Relaxed structures from a DFT study of the reaction O-H* + Ni(iPr-amd)2 → O-Ni(iPr-amd)* + HiPr-amd (first ligand exchange; iPr-amd = N,N'-diisopropylacetamidinato) on hydroxylated α-Al2O3(0001), with 15.3 bridging OH per nm²

They can include metastable forms and reference structures, such as a clean host or a free molecule. Learned potentials proposed many of the starting structures, and made any amorphous part.

A slab (Al49C8H37N2NiO84), relaxed in r2SCAN+rVV10 with the first 35 atoms held:
181
Lattice="12.5758 0 0 -6.2879 10.891 0 0 0 27.5" pbc="T T F"
Al 0.001 0 6
Al 8.085 1.556 6
Al 3.594 3.112 6
Al -0.897 4.668 6
Al 7.187 6.224 6
Al 2.696 7.78 6
Al -1.796 9.335 6
O 11.002 0.59 6.137
O 1.299 1.069 6.137
O 3.871 1.453 6.137
O 6.511 2.146 6.137
O 9.383 2.625 6.137
O -0.621 3.009 6.137
O 2.019 3.702 6.137
O 4.892 4.181 6.137
O 7.464 4.565 6.137
O -2.472 5.258 6.137
O 0.401 5.737 6.137
O 2.972 6.121 6.137
O 5.612 6.814 6.137
O -4.091 7.293 6.137
O -1.519 7.677 6.137
O 1.121 8.369 6.137
O 3.994 8.848 6.137
O 6.565 9.233 6.137
O -3.37 9.925 6.137
O -0.498 10.404 6.137
O 2.074 10.789 6.137
Al 5.391 1.038 7.002
Al 0.899 2.594 7.002
Al 8.984 4.149 7.002
Al 4.492 5.705 7.002
Al 0.001 7.261 7.002
Al -4.491 8.817 7.002
Al 3.594 10.373 7.002
Al 2.695 0.519 7.281
Al 10.78 2.074 7.281
Al 6.29 3.631 7.28
Al 1.798 5.189 7.282
Al -2.695 6.743 7.279
Al 5.389 8.298 7.282
Al 0.901 9.853 7.281
O 4.274 0.068 8.278
O 6.789 0.56 8.275
O 9.598 0.931 8.278
O -0.215 1.621 8.279
O 2.296 2.119 8.284
O 5.107 2.491 8.283
O 7.869 3.176 8.28
O 10.381 3.67 8.275
O 0.618 4.043 8.282
O 3.378 4.728 8.281
O 5.89 5.223 8.281
O 8.698 5.6 8.278
O -1.118 6.289 8.275
O 1.399 6.784 8.279
O 4.209 7.155 8.278
O 6.971 7.845 8.28
O -3.092 8.339 8.277
O -0.284 8.713 8.277
O 2.477 9.398 8.283
O 4.992 9.892 8.278
O -4.775 10.269 8.279
Al 8.089 1.551 9.149
Al -0.901 4.667 9.144
Al -1.795 9.336 9.145
Al 3.596 3.111 9.152
Al 7.188 6.223 9.151
Al 2.7 7.777 9.171
Al 6.287 10.889 9.151
Al 5.39 1.04 9.608
Al 0.896 2.596 9.614
Al 8.979 4.147 9.61
Al 4.493 5.709 9.608
Al -0.004 7.263 9.605
Al -4.496 8.815 9.611
Al 3.59 10.363 9.616
O 0.196 5.625 10.443
O 8.36 0.118 10.463
O 11.186 0.475 10.466
O 1.113 0.968 10.468
O 3.863 1.677 10.457
O 6.699 2.033 10.462
O 9.196 2.518 10.465
O -0.628 3.225 10.458
O 2.207 3.599 10.496
O 4.695 4.081 10.489
O 7.463 4.788 10.463
O -2.293 5.14 10.466
O 2.975 6.33 10.452
O 5.802 6.703 10.462
O 8.305 7.188 10.465
O -1.52 7.901 10.461
O 1.296 8.244 10.478
O 3.798 8.736 10.47
O 6.564 9.458 10.464
O -3.188 9.812 10.465
O -0.684 10.304 10.459
Al 2.693 0.514 11.377
Al 10.778 2.066 11.386
Al 6.299 3.629 11.381
Al 1.762 5.214 11.358
Al -2.685 6.736 11.387
Al 5.381 8.3 11.388
Al 0.906 9.845 11.38
Al 12.554 0.019 11.725
Al 8.064 1.575 11.72
Al 3.572 3.117 11.729
Al -0.923 4.668 11.713
Al 7.171 6.253 11.72
Al -1.821 9.351 11.709
Al 2.639 7.747 11.779
O 5.128 2.64 12.534
O 6.95 0.443 12.626
H 4.833 0.591 12.618
O 9.603 1.097 12.564
O -0.426 1.539 12.629
O 2.468 1.992 12.629
O 7.658 3.097 12.628
O -2.048 3.549 12.611
O 0.623 4.174 12.557
O 6.032 5.118 12.595
H 4.083 5.216 12.589
O 8.71 5.766 12.569
O -1.299 6.196 12.618
O 1.599 6.56 12.628
H -0.51 6.768 12.633
O 4.237 7.33 12.553
O 6.768 7.77 12.626
O -2.928 8.214 12.615
O -0.284 8.912 12.578
O 2.265 9.309 12.631
O 5.135 9.786 12.606
H 3.043 9.893 12.642
O -4.764 10.437 12.567
O -2.215 10.876 12.622
H 0.311 2.173 12.664
H 8.41 3.712 12.661
O 3.263 4.685 12.703
H 7.518 8.387 12.652
H 7.398 0.136 13.419
H 2.905 1.644 13.411
H -1.643 3.264 13.435
H 0.739 4.561 13.437
H 6.383 4.845 13.445
H -2.5 7.924 13.425
H -0.181 9.332 13.433
H 5.495 9.491 13.445
H 9.779 1.349 13.47
H 5.386 2.707 13.452
H 8.875 6.04 13.471
H 4.392 7.488 13.485
H -4.609 10.701 13.473
Ni 2.421 5.772 14.074
H 0.238 7.693 14.368
H 5.033 3.934 14.782
H 2.596 2.816 14.987
N 1.64 6.764 15.427
C 0.443 7.574 15.43
H 1.557 9.417 15.482
H -0.937 5.919 15.595
N 3.091 5.239 15.794
H -1.676 7.504 15.839
C 5.072 3.879 15.871
H -0.171 9.61 15.872
C -0.785 6.903 16.045
C 0.708 8.968 16.002
C 2.781 2.836 16.063
H 5.513 2.928 16.176
H 5.709 4.694 16.218
H 3.255 1.9 16.368
C 3.651 4.05 16.392
C 2.17 6.005 16.373
H 1.809 2.909 16.556
H -0.712 6.794 17.128
H 0.936 8.936 17.07
H 3.688 4.169 17.483
C 1.819 5.997 17.828
H 1.183 5.142 18.069
H 1.287 6.904 18.102
H 2.72 5.923 18.437

A slab (Al49C8H37N2NiO84, net moment 2 μB), relaxed in r2SCAN+rVV10 with the first 35 atoms held:
181
Lattice="12.5758 0 0 -6.2879 10.891 0 0 0 27.5" pbc="T T F"
Al 0.001 0 6
Al 8.085 1.556 6
Al 3.594 3.112 6
Al -0.897 4.668 6
Al 7.187 6.224 6
Al 2.696 7.78 6
Al -1.796 9.335 6
O 11.002 0.59 6.137
O 1.299 1.069 6.137
O 3.871 1.453 6.137
O 6.511 2.146 6.137
O 9.383 2.625 6.137
O -0.621 3.009 6.137
O 2.019 3.702 6.137
O 4.892 4.181 6.137
O 7.464 4.565 6.137
O -2.472 5.258 6.137
O 0.401 5.737 6.137
O 2.972 6.121 6.137
O 5.612 6.814 6.137
O -4.091 7.293 6.137
O -1.519 7.677 6.137
O 1.121 8.369 6.137
O 3.994 8.848 6.137
O 6.565 9.233 6.137
O -3.37 9.925 6.137
O -0.498 10.404 6.137
O 2.074 10.789 6.137
Al 5.391 1.038 7.002
Al 0.899 2.594 7.002
Al 8.984 4.149 7.002
Al 4.492 5.705 7.002
Al 0.001 7.261 7.002
Al -4.491 8.817 7.002
Al 3.594 10.373 7.002
Al 2.695 0.519 7.282
Al 10.78 2.073 7.28
Al 6.289 3.63 7.28
Al 1.798 5.188 7.281
Al -2.694 6.743 7.279
Al 5.389 8.298 7.281
Al 0.9 9.853 7.281
O 4.273 0.067 8.281
O 6.788 0.559 8.277
O 9.598 0.932 8.278
O -0.215 1.62 8.28
O 2.297 2.119 8.286
O 5.106 2.49 8.282
O 7.868 3.176 8.279
O 10.381 3.67 8.275
O 0.617 4.043 8.28
O 3.377 4.729 8.281
O 5.89 5.224 8.28
O 8.699 5.6 8.277
O -1.117 6.289 8.275
O 1.4 6.782 8.278
O 4.209 7.156 8.277
O 6.971 7.845 8.28
O -3.093 8.34 8.278
O -0.285 8.713 8.276
O 2.48 9.4 8.28
O 4.993 9.893 8.278
O -4.774 10.269 8.281
Al 8.087 1.551 9.149
Al -0.899 4.666 9.141
Al 7.189 6.223 9.149
Al -1.795 9.334 9.15
Al 3.595 3.113 9.154
Al 2.699 7.779 9.164
Al -6.288 10.889 9.151
Al 5.387 1.038 9.61
Al 0.897 2.596 9.616
Al 8.979 4.147 9.608
Al 4.492 5.709 9.607
Al -0.002 7.263 9.608
Al -4.494 8.817 9.612
Al 3.589 10.365 9.614
O 0.2 5.622 10.447
O 8.359 0.119 10.462
O 11.186 0.474 10.467
O 1.113 0.967 10.472
O 3.863 1.678 10.465
O 6.696 2.033 10.463
O 9.194 2.517 10.464
O -0.63 3.224 10.457
O 2.199 3.601 10.497
O 4.697 4.078 10.479
O 7.464 4.788 10.46
O -2.294 5.142 10.463
O 2.979 6.335 10.453
O 5.8 6.703 10.464
O 8.303 7.188 10.467
O -1.521 7.899 10.46
O 1.303 8.257 10.458
O 3.801 8.74 10.471
O 6.564 9.457 10.465
O -3.187 9.811 10.471
O -0.686 10.301 10.463
Al 2.695 0.514 11.388
Al 10.775 2.064 11.384
Al 6.296 3.63 11.379
Al 1.774 5.221 11.377
Al -2.684 6.739 11.387
Al 5.38 8.297 11.384
Al 0.904 9.846 11.38
Al 12.554 0.018 11.724
Al 8.06 1.572 11.721
Al 3.571 3.121 11.729
Al -0.93 4.67 11.703
Al 7.172 6.25 11.716
Al -1.814 9.352 11.721
Al 2.636 7.758 11.76
O 6.937 0.442 12.612
H 4.833 0.589 12.636
O 9.6 1.093 12.564
O -0.429 1.537 12.631
O 2.459 2 12.632
O 5.123 2.647 12.55
O 7.658 3.095 12.628
O 10.52 3.548 12.604
O 0.606 4.178 12.575
O 6.038 5.115 12.588
H 4.032 5.239 12.589
O 8.711 5.768 12.569
O -1.298 6.196 12.619
O 1.575 6.601 12.606
H -0.508 6.77 12.628
O 4.225 7.325 12.569
O 6.765 7.766 12.629
O -2.928 8.215 12.619
O -0.271 8.884 12.559
O 2.267 9.312 12.631
O 5.141 9.779 12.612
H 3.034 9.909 12.64
O -4.767 10.436 12.572
O -2.216 10.875 12.629
H 0.315 2.163 12.66
H 8.413 3.708 12.655
O 3.237 4.672 12.679
H 7.515 8.384 12.651
H 7.34 0.146 13.432
H 2.874 1.691 13.441
H -1.663 3.264 13.432
H 6.401 4.839 13.432
H -2.509 7.922 13.432
H 5.537 9.486 13.436
H 9.776 1.34 13.471
H 5.358 2.791 13.466
H 0.594 4.495 13.484
H 8.868 6.04 13.472
H 4.39 7.578 13.477
H -0.096 9.156 13.459
H -4.608 10.703 13.477
Ni 2.261 5.812 14.149
H 4.947 4.246 14.813
H -0.447 7.562 14.788
H 1.354 9.215 15.151
H 5.652 5.639 15.629
N 1.111 6.622 15.633
C 5.22 4.649 15.791
C 0.055 7.604 15.761
H -0.2 9.763 15.835
N 2.977 5.518 15.911
C 0.603 9.024 15.924
H 3.173 2.838 15.969
H 5.97 4.003 16.252
C 2.01 6.248 16.511
C 3.956 4.734 16.632
H -1.363 6.231 16.646
H -1.867 7.927 16.692
C -1.013 7.254 16.799
C 3.407 3.334 16.916
H 1.077 9.166 16.898
H 4.132 2.724 17.461
H 2.487 3.384 17.501
H 4.202 5.21 17.591
H -0.653 7.342 17.825
C 2.033 6.564 17.978
H 1.373 7.391 18.218
H 3.044 6.816 18.301
H 1.713 5.694 18.557

A slab (Al49C8H37N2NiO84), relaxed in r2SCAN+rVV10 with the first 35 atoms held:
181
Lattice="12.5758 0 0 -6.2879 10.891 0 0 0 27.5" pbc="T T F"
Al 0.001 0 6
Al 8.085 1.556 6
Al 3.594 3.112 6
Al -0.897 4.668 6
Al 7.187 6.224 6
Al 2.696 7.78 6
Al -1.796 9.335 6
O 11.002 0.59 6.137
O 1.299 1.069 6.137
O 3.871 1.453 6.137
O 6.511 2.146 6.137
O 9.383 2.625 6.137
O -0.621 3.009 6.137
O 2.019 3.702 6.137
O 4.892 4.181 6.137
O 7.464 4.565 6.137
O -2.472 5.258 6.137
O 0.401 5.737 6.137
O 2.972 6.121 6.137
O 5.612 6.814 6.137
O -4.091 7.293 6.137
O -1.519 7.677 6.137
O 1.121 8.369 6.137
O 3.994 8.848 6.137
O 6.565 9.233 6.137
O -3.37 9.925 6.137
O -0.498 10.404 6.137
O 2.074 10.789 6.137
Al 5.391 1.038 7.002
Al 0.899 2.594 7.002
Al 8.984 4.149 7.002
Al 4.492 5.705 7.002
Al 0.001 7.261 7.002
Al -4.491 8.817 7.002
Al 3.594 10.373 7.002
Al 2.694 0.519 7.281
Al 10.78 2.073 7.281
Al 6.29 3.631 7.279
Al 1.797 5.189 7.281
Al -2.694 6.743 7.278
Al 5.389 8.298 7.282
Al 0.901 9.853 7.281
O 4.274 0.069 8.279
O 6.789 0.56 8.275
O 9.598 0.93 8.278
O -0.215 1.62 8.279
O 2.297 2.118 8.284
O 5.107 2.491 8.283
O 7.869 3.175 8.279
O 10.38 3.67 8.275
O 0.617 4.043 8.281
O 3.378 4.729 8.28
O 5.89 5.224 8.28
O 8.699 5.6 8.276
O -1.118 6.29 8.275
O 1.399 6.784 8.28
O 4.209 7.155 8.279
O 6.972 7.845 8.28
O -3.092 8.34 8.276
O -0.284 8.713 8.278
O 2.477 9.397 8.285
O 4.992 9.892 8.278
O -4.775 10.269 8.279
Al 8.089 1.55 9.149
Al -0.901 4.667 9.144
Al 7.191 6.222 9.149
Al -1.795 9.337 9.145
Al 3.594 3.113 9.152
Al 2.699 7.776 9.172
Al 6.287 10.889 9.152
Al 5.388 1.039 9.609
Al 0.895 2.596 9.615
Al 8.981 4.146 9.608
Al 4.493 5.71 9.606
Al -0.006 7.264 9.607
Al -4.495 8.817 9.611
Al 3.59 10.361 9.616
O 0.195 5.626 10.443
O 8.359 0.115 10.464
O 11.185 0.473 10.467
O 1.113 0.968 10.469
O 3.865 1.68 10.463
O 6.698 2.031 10.463
O 9.196 2.516 10.463
O -0.631 3.225 10.454
O 2.209 3.601 10.49
O 4.698 4.084 10.486
O 7.466 4.788 10.458
O -2.293 5.143 10.466
O 2.975 6.329 10.453
O 5.803 6.701 10.464
O 8.305 7.189 10.465
O -1.521 7.902 10.462
O 1.295 8.242 10.484
O 3.799 8.734 10.472
O 6.564 9.457 10.464
O -3.189 9.816 10.465
O -0.684 10.304 10.459
Al 2.692 0.518 11.388
Al 10.778 2.065 11.385
Al 6.301 3.629 11.371
Al 1.758 5.212 11.359
Al -2.683 6.739 11.391
Al 5.384 8.299 11.386
Al 0.906 9.842 11.385
Al 12.552 0.02 11.727
Al 8.064 1.571 11.721
Al 3.576 3.118 11.726
Al -0.928 4.67 11.713
Al 7.173 6.252 11.716
Al -1.825 9.355 11.705
Al 2.644 7.74 11.781
O 5.133 2.646 12.543
O 0.615 4.17 12.547
O 6.958 0.437 12.631
H 4.816 0.608 12.634
O 9.604 1.093 12.565
O -0.428 1.54 12.627
O 2.453 2.007 12.617
O 7.665 3.097 12.625
O 10.52 3.548 12.605
H 8.427 3.702 12.649
O 6.053 5.108 12.601
H 4.061 5.238 12.587
O 8.71 5.77 12.57
O -1.303 6.195 12.624
O 1.609 6.557 12.635
O 4.244 7.317 12.553
O 6.77 7.769 12.626
O -2.93 8.218 12.615
H 7.523 8.383 12.65
O -0.294 8.92 12.587
O 2.269 9.301 12.635
O 5.138 9.78 12.611
H 3.044 9.889 12.645
O -4.766 10.438 12.569
O -2.22 10.878 12.622
H 0.31 2.174 12.657
O 3.261 4.679 12.7
H -0.514 6.765 12.667
H 7.422 0.129 13.415
H -1.66 3.274 13.436
H 0.72 4.515 13.447
H 6.48 4.792 13.402
H -2.502 7.936 13.429
H -0.235 9.386 13.423
H 5.521 9.481 13.439
H 9.782 1.349 13.469
H 2.814 1.716 13.458
H 5.369 2.811 13.455
H 8.865 6.051 13.472
H 4.404 7.493 13.481
H -4.6 10.685 13.478
Ni 2.355 5.685 14.078
H 0.587 7.998 14.383
H 3.967 2.834 14.824
H 5.282 5.166 14.936
N 1.513 6.598 15.437
C 0.726 7.807 15.446
H 2.408 9.157 15.521
H -1.15 6.751 15.552
N 2.825 4.954 15.799
C 3.993 2.844 15.915
H -1.275 8.482 15.93
H 0.854 9.922 15.879
C 5.253 5.031 16.019
C 1.452 9.018 16.031
C -0.659 7.586 16.055
H 3.113 2.305 16.269
H 4.889 2.321 16.255
H 6.144 4.487 16.341
C 3.966 4.292 16.388
C 2.177 5.962 16.384
H 5.273 6.026 16.47
H -0.611 7.365 17.125
H 1.63 8.923 17.105
H 3.863 4.296 17.482
C 2.214 6.296 17.843
H 3.131 6.835 18.094
H 1.368 6.92 18.119
H 2.189 5.386 18.443

A slab (Al49C8H37N2NiO84, net moment 2 μB), relaxed in r2SCAN+rVV10 with the first 35 atoms held:
181
Lattice="12.5758 0 0 -6.2879 10.891 0 0 0 27.5" pbc="T T F"
Al 0.001 0 6
Al 8.085 1.556 6
Al 3.594 3.112 6
Al -0.897 4.668 6
Al 7.187 6.224 6
Al 2.696 7.78 6
Al -1.796 9.335 6
O 11.002 0.59 6.137
O 1.299 1.069 6.137
O 3.871 1.453 6.137
O 6.511 2.146 6.137
O 9.383 2.625 6.137
O -0.621 3.009 6.137
O 2.019 3.702 6.137
O 4.892 4.181 6.137
O 7.464 4.565 6.137
O -2.472 5.258 6.137
O 0.401 5.737 6.137
O 2.972 6.121 6.137
O 5.612 6.814 6.137
O -4.091 7.293 6.137
O -1.519 7.677 6.137
O 1.121 8.369 6.137
O 3.994 8.848 6.137
O 6.565 9.233 6.137
O -3.37 9.925 6.137
O -0.498 10.404 6.137
O 2.074 10.789 6.137
Al 5.391 1.038 7.002
Al 0.899 2.594 7.002
Al 8.984 4.149 7.002
Al 4.492 5.705 7.002
Al 0.001 7.261 7.002
Al -4.491 8.817 7.002
Al 3.594 10.373 7.002
Al 2.695 0.519 7.282
Al 10.78 2.073 7.281
Al 6.289 3.63 7.28
Al 1.797 5.189 7.281
Al -2.694 6.743 7.279
Al 5.389 8.299 7.281
Al 0.9 9.853 7.281
O 4.273 0.067 8.281
O 6.788 0.559 8.276
O 9.598 0.932 8.278
O -0.215 1.621 8.281
O 2.296 2.119 8.286
O 5.106 2.49 8.282
O 7.869 3.176 8.28
O 10.381 3.669 8.276
O 0.617 4.043 8.28
O 3.377 4.729 8.281
O 5.89 5.224 8.28
O 8.699 5.6 8.277
O -1.117 6.289 8.275
O 1.399 6.782 8.277
O 4.21 7.156 8.277
O 6.971 7.845 8.281
O -3.093 8.339 8.277
O -0.286 8.713 8.276
O 2.48 9.4 8.279
O 4.993 9.894 8.278
O -4.775 10.269 8.28
Al 8.087 1.551 9.149
Al -0.899 4.667 9.141
Al 7.189 6.223 9.149
Al -1.796 9.333 9.15
Al 3.595 3.113 9.153
Al 2.699 7.779 9.163
Al -6.288 10.889 9.152
Al 5.386 1.037 9.61
Al 0.897 2.596 9.616
Al 8.979 4.146 9.609
Al 4.492 5.708 9.606
Al -0.002 7.263 9.607
Al -4.494 8.817 9.612
Al 3.59 10.365 9.614
O 0.2 5.623 10.448
O 8.358 0.119 10.462
O 11.186 0.474 10.468
O 1.114 0.967 10.472
O 3.862 1.678 10.463
O 6.696 2.033 10.462
O 9.195 2.517 10.465
O -0.628 3.225 10.46
O 2.199 3.602 10.499
O 4.698 4.078 10.479
O 7.463 4.787 10.462
O -2.293 5.142 10.464
O 2.979 6.335 10.451
O 5.799 6.7 10.468
O 8.303 7.187 10.466
O -1.522 7.898 10.459
O 1.303 8.256 10.457
O 3.801 8.74 10.468
O 6.564 9.457 10.465
O -3.188 9.811 10.471
O -0.686 10.3 10.462
Al 2.696 0.513 11.39
Al 10.776 2.064 11.386
Al 6.295 3.627 11.378
Al 1.774 5.225 11.376
Al -2.684 6.738 11.387
Al 5.379 8.299 11.386
Al 0.903 9.845 11.381
Al 12.554 0.019 11.725
Al 8.061 1.57 11.722
Al 3.571 3.118 11.726
Al -0.928 4.671 11.703
Al 7.171 6.249 11.717
Al -1.814 9.351 11.721
Al 2.636 7.758 11.758
O 5.124 2.646 12.547
O 6.934 0.442 12.609
H 4.833 0.588 12.638
O 9.601 1.093 12.565
O -0.428 1.538 12.632
O 2.456 2.001 12.629
O 7.66 3.095 12.628
O 10.522 3.549 12.604
O 0.608 4.189 12.587
O 6.045 5.112 12.604
H 4.05 5.227 12.586
O 8.71 5.768 12.57
O -1.298 6.197 12.618
O 1.582 6.601 12.609
H -0.512 6.776 12.626
O 4.225 7.331 12.567
O 6.769 7.767 12.624
O -2.929 8.214 12.618
H 7.52 8.384 12.647
O -0.272 8.878 12.555
O 2.268 9.313 12.629
O 5.143 9.78 12.615
H 3.034 9.912 12.639
O -4.766 10.435 12.572
O -2.216 10.874 12.628
H 0.316 2.163 12.665
H 8.419 3.704 12.651
O 3.248 4.671 12.676
H 7.323 0.149 13.437
H 2.859 1.704 13.448
H -1.663 3.265 13.434
H 6.444 4.804 13.422
H -2.51 7.923 13.432
H 5.54 9.481 13.437
H 9.776 1.336 13.473
H 5.343 2.794 13.466
H 0.578 4.542 13.483
H 8.864 6.045 13.473
H 4.353 7.597 13.479
H -0.096 9.127 13.462
H -4.604 10.696 13.478
Ni 2.324 5.805 14.137
H 5.774 6.648 14.787
H 5.001 4.175 14.86
H -0.409 7.392 14.866
H 1.284 9.223 15.007
N 1.287 6.662 15.66
H -0.317 9.676 15.659
N 3.331 5.888 15.793
C 0.155 7.558 15.791
C 0.56 9.036 15.806
C 5.094 4.254 15.946
C 5.647 6.705 15.871
H 5.305 7.713 16.12
H 6.13 4.059 16.233
H 6.627 6.557 16.333
H 4.453 3.492 16.391
C 4.645 5.653 16.353
C 2.369 6.604 16.406
H 1.018 9.331 16.752
H -1.069 6.14 16.872
C -0.787 7.192 16.939
H -1.696 7.796 16.888
H 4.598 5.697 17.45
C 2.569 7.217 17.762
H 3.444 7.869 17.765
H -0.333 7.359 17.918
H 1.704 7.787 18.081
H 2.751 6.43 18.498

A slab (Al49C8H37N2NiO84, net moment 2 μB), relaxed in r2SCAN+rVV10 with the first 35 atoms held:
181
Lattice="12.5758 0 0 -6.2879 10.891 0 0 0 27.5" pbc="T T F"
Al 0.001 0 6
Al 8.085 1.556 6
Al 3.594 3.112 6
Al -0.897 4.668 6
Al 7.187 6.224 6
Al 2.696 7.78 6
Al -1.796 9.335 6
O 11.002 0.59 6.137
O 1.299 1.069 6.137
O 3.871 1.453 6.137
O 6.511 2.146 6.137
O 9.383 2.625 6.137
O -0.621 3.009 6.137
O 2.019 3.702 6.137
O 4.892 4.181 6.137
O 7.464 4.565 6.137
O -2.472 5.258 6.137
O 0.401 5.737 6.137
O 2.972 6.121 6.137
O 5.612 6.814 6.137
O -4.091 7.293 6.137
O -1.519 7.677 6.137
O 1.121 8.369 6.137
O 3.994 8.848 6.137
O 6.565 9.233 6.137
O -3.37 9.925 6.137
O -0.498 10.404 6.137
O 2.074 10.788 6.137
Al 5.39 1.038 7.002
Al 0.899 2.594 7.002
Al 8.984 4.149 7.002
Al 4.492 5.705 7.002
Al 0.001 7.261 7.002
Al -4.49 8.817 7.002
Al 3.594 10.373 7.002
Al 2.696 0.521 7.28
Al 10.781 2.076 7.281
Al 6.286 3.631 7.281
Al 1.797 5.185 7.283
Al -2.692 6.742 7.281
Al 5.39 8.299 7.28
Al 0.897 9.854 7.28
O 4.275 0.063 8.279
O 6.789 0.558 8.275
O 9.597 0.933 8.278
O -0.218 1.621 8.278
O 2.297 2.113 8.273
O 5.105 2.489 8.276
O 7.866 3.18 8.284
O 10.38 3.672 8.279
O 0.612 4.045 8.275
O 3.378 4.737 8.279
O 5.893 5.233 8.279
O 8.698 5.6 8.282
O -1.114 6.287 8.283
O 1.399 6.781 8.278
O 4.212 7.159 8.282
O 6.967 7.845 8.286
O -3.093 8.337 8.279
O -0.283 8.711 8.276
O 2.481 9.4 8.282
O 4.993 9.895 8.279
O -4.774 10.267 8.277
Al 0.004 0.003 9.148
Al 8.084 1.552 9.146
Al 7.187 6.223 9.147
Al 2.695 7.775 9.145
Al -1.791 9.332 9.149
Al 3.591 3.11 9.16
Al -0.893 4.665 9.158
Al 5.377 1.038 9.608
Al 0.898 2.599 9.613
Al 8.981 4.151 9.611
Al 4.479 5.706 9.618
Al 0 7.249 9.616
Al -4.487 8.823 9.608
Al 3.592 10.375 9.61
O 2.203 3.59 10.448
O 8.358 0.121 10.461
O 11.185 0.477 10.469
O 1.111 0.964 10.461
O 3.872 1.681 10.464
O 6.69 2.027 10.463
O 9.193 2.518 10.462
O -0.628 3.231 10.461
O 4.715 4.082 10.45
O 7.452 4.795 10.476
O -2.292 5.148 10.47
O 0.217 5.626 10.477
O 2.973 6.361 10.466
O 5.783 6.699 10.501
O 8.298 7.189 10.464
O -1.518 7.901 10.463
O 1.3 8.261 10.461
O 3.814 8.747 10.478
O 6.569 9.46 10.459
O -3.185 9.815 10.466
O -0.684 10.3 10.461
Al 2.703 0.527 11.389
Al 10.78 2.076 11.383
Al 6.271 3.612 11.353
Al 1.823 5.167 11.438
Al -2.684 6.744 11.387
Al 5.407 8.316 11.368
Al 0.892 9.854 11.381
Al -0.014 0.034 11.719
Al 8.061 1.576 11.716
Al 3.547 3.17 11.745
Al -0.918 4.691 11.731
Al 7.182 6.259 11.716
Al 2.653 7.783 11.701
Al -1.82 9.358 11.719
O 6.937 0.451 12.61
H 4.822 0.606 12.647
O 9.6 1.093 12.563
O -0.429 1.546 12.626
O 2.431 1.983 12.59
H 0.315 2.174 12.646
O 5.11 2.696 12.572
O 7.669 3.121 12.594
O 10.511 3.555 12.599
H 8.446 3.707 12.6
O 0.593 4.191 12.577
O 3.135 4.643 12.607
O 8.706 5.772 12.573
O -1.327 6.212 12.632
O 1.543 6.673 12.616
O 6.767 7.773 12.622
O -2.944 8.225 12.607
O -0.28 8.892 12.575
O 2.279 9.324 12.603
O 5.158 9.779 12.621
H 3.009 9.967 12.596
O -4.769 10.428 12.567
O -2.215 10.877 12.624
O 6.079 5.128 12.703
H -0.56 6.81 12.666
O 4.205 7.377 12.662
H 7.52 8.39 12.652
H 7.322 0.175 13.445
H -1.68 3.284 13.436
H 6.627 4.721 13.388
H -2.544 7.942 13.433
H 4.216 7.978 13.415
H 5.612 9.504 13.424
H 9.786 1.326 13.472
H 2.779 1.763 13.457
H 5.165 3.074 13.453
H 0.863 4.377 13.476
H 8.879 6.039 13.475
H 1.935 6.381 13.45
H -0.147 9.194 13.473
H -4.589 10.704 13.466
Ni 4.356 5.61 13.717
H 4.411 1.594 14.744
H 6.695 2.75 14.705
H 3.179 8.976 14.691
H 1.013 7.703 14.766
N 4.541 4.37 15.432
N 3.298 6.236 15.379
C 3.426 8.669 15.71
C 4.245 1.918 15.774
C 6.531 2.976 15.762
C 1.203 7.505 15.823
H 4.508 8.548 15.812
H 3.176 2.1 15.914
H 7.103 3.875 16.007
C 5.057 3.178 16.098
C 3.692 5.163 16.07
H 0.677 6.586 16.093
C 2.704 7.372 16.08
H 6.94 2.145 16.341
H 4.541 1.088 16.421
H 0.781 8.326 16.41
H 3.113 9.483 16.37
H 5.009 3.328 17.183
H 2.848 7.241 17.158
C 3.192 4.873 17.467
H 3.029 3.805 17.603
H 2.252 5.383 17.661
H 3.912 5.192 18.225
